Formula  Symmetry  Theory  DOS(EF) [per eV per atom]
MgZn4Al  Immm  r²SCAN  0.28
WRuIr6  P4/mmm  r²SCAN  0.82
ScPtCuAl  F-43m  r²SCAN  0.43
Mn2VGe  Fm-3m  r²SCAN  0.25
Ca4TlPbN2  Amm2  r²SCAN  0.20
Au2In  Cmc21  r²SCAN  0.27
VCr3  Immm  r²SCAN  0.64
CaMg5Rh2  Immm  r²SCAN  0.41
Ti3Cu2Au  P4mm  r²SCAN  0.73
Mo3CrGa2C2  P3m1  r²SCAN  0.40
MnSbTe4  C2/m  r2SCAN+rVV10  0.49
Fe3Pt5  Ibam  r²SCAN  0.52